Simulation summary

formula; symmetry; theory; energy of formation [eV per atom]
K₂Y₂B₂TeO₁₀; P2₁/c; DFT-r2SCAN; -2.7